Calculated properties

| compound | space group | method | result |
|---|---|---|---|
| cubic Pt7Mn | Fm-3m | r2SCAN | elongation of the equilibrium shape 1; flatness of the equilibrium shape 1; share of the equilibrium shape on its main form of face 65 %; mean surface energy of the equilibrium shape 1.793 J/m²; formation energy of a 5 nm particle -0.053 eV per atom; sphericity of the equilibrium shape 0.93 |
| trigonal Hf3LiSe6 | P-3m1 | rev-vdW-DF2 | elongation of the equilibrium shape 1; flatness of the equilibrium shape 3.66; share of the equilibrium shape on its main form of face 62 %; mean surface energy of the equilibrium shape 0.37 J/m²; formation energy of a 5 nm particle -1.253 eV per atom; sphericity of the equilibrium shape 0.70 |
| monoclinic Hg3SeS2 | Cc | r²SCAN+rVV10 | elongation of the equilibrium shape 1.05; flatness of the equilibrium shape 1.01; share of the equilibrium shape on its main form of face 29 %; mean surface energy of the equilibrium shape 0.347 J/m²; formation energy of a 5 nm particle -0.132 eV per atom; sphericity of the equilibrium shape 0.92 |
| tetragonal Sc2BiO2 | I4/mmm | r2SCAN | elongation of the equilibrium shape 1; flatness of the equilibrium shape 1.12; share of the equilibrium shape on its main form of face 41 %; mean surface energy of the equilibrium shape 0.83 J/m²; formation energy of a 5 nm particle -2.661 eV per atom; sphericity of the equilibrium shape 0.93 |
| triclinic Pt2Ni13 | P-1 | r2SCAN | elongation of the equilibrium shape 1.09; flatness of the equilibrium shape 1.03; share of the equilibrium shape on its main form of face 16 %; mean surface energy of the equilibrium shape 2.032 J/m²; formation energy of a 5 nm particle 0.232 eV per atom; sphericity of the equilibrium shape 0.94 |
| monoclinic Zr2Sc3 | C2/m | r2SCAN | elongation of the equilibrium shape 1.02; flatness of the equilibrium shape 1.04; share of the equilibrium shape on its main form of face 14.9 %; mean surface energy of the equilibrium shape 1.44 J/m²; formation energy of a 5 nm particle 0.301 eV per atom; sphericity of the equilibrium shape 0.95 |
| tetragonal NbAs | I41md | r2SCAN | elongation of the equilibrium shape 1; flatness of the equilibrium shape 1.02; share of the equilibrium shape on its main form of face 28 %; mean surface energy of the equilibrium shape 2.00 J/m²; formation energy of a 5 nm particle -0.521 eV per atom; sphericity of the equilibrium shape 0.97 |
| perovskite RhCaO3 | Pnma | r2SCAN | elongation of the equilibrium shape 1.01; flatness of the equilibrium shape 1.01; share of the equilibrium shape on its main form of face 38 %; mean surface energy of the equilibrium shape 1.45 J/m²; formation energy of a 5 nm particle -1.766 eV per atom; sphericity of the equilibrium shape 0.96 |
| Y2Hf2N3 | C2/m | r²SCAN+rVV10 | elongation of the equilibrium shape 1.18; flatness of the equilibrium shape 1.007; share of the equilibrium shape on its main form of face 63 %; mean surface energy of the equilibrium shape 1.71 J/m²; formation energy of a 5 nm particle -1.511 eV per atom; sphericity of the equilibrium shape 0.85 |
| orthorhombic Ga5Sc3 | Pnma | r²SCAN+rVV10 | elongation of the equilibrium shape 1.03; flatness of the equilibrium shape 1.03; share of the equilibrium shape on its main form of face 23 %; mean surface energy of the equilibrium shape 1.499 J/m²; formation energy of a 5 nm particle -0.464 eV per atom; sphericity of the equilibrium shape 0.96 |
| orthorhombic MnZrP | Pnma | r2SCAN | elongation of the equilibrium shape 1.03; flatness of the equilibrium shape 1.02; share of the equilibrium shape on its main form of face 32 %; mean surface energy of the equilibrium shape 1.83 J/m²; formation energy of a 5 nm particle -0.882 eV per atom; sphericity of the equilibrium shape 0.95 |
| orthorhombic Ti3HfN4 | Cmmm | r²SCAN+rVV10 | elongation of the equilibrium shape 1.02; flatness of the equilibrium shape 1; mean surface energy of the equilibrium shape 1.808 J/m²; formation energy of a 5 nm particle -1.820 eV per atom; sphericity of the equilibrium shape 0.81 |
| tetragonal Ga3AuPr | I4mm | r²SCAN+rVV10 | elongation of the equilibrium shape 1.2; flatness of the equilibrium shape 1; mean surface energy of the equilibrium shape 1.22 J/m²; formation energy of a 5 nm particle -0.501 eV per atom; sphericity of the equilibrium shape 0.93; share of the equilibrium shape on {001} 0.8 % |
| tetragonal GaMg2AgS4 | I-42m | r²SCAN+rVV10 | elongation of the equilibrium shape 1.03; flatness of the equilibrium shape 1; share of the equilibrium shape on its main form of face 53 %; mean surface energy of the equilibrium shape 0.72 J/m²; formation energy of a 5 nm particle -1.005 eV per atom; sphericity of the equilibrium shape 0.925 |
| H-type La2Si2O7 | - | r2SCAN | elongation of the equilibrium shape 1.1; flatness of the equilibrium shape 1.018; share of the equilibrium shape on its main form of face 32 %; mean surface energy of the equilibrium shape 0.81 J/m²; formation energy of a 5 nm particle -3.394 eV per atom; sphericity of the equilibrium shape 0.83 |
| tetragonal ZrHfC2 | P4/mmm | r2SCAN | elongation of the equilibrium shape 1.01; flatness of the equilibrium shape 1; mean surface energy of the equilibrium shape 1.781 J/m²; formation energy of a 5 nm particle -0.828 eV per atom; sphericity of the equilibrium shape 0.81 |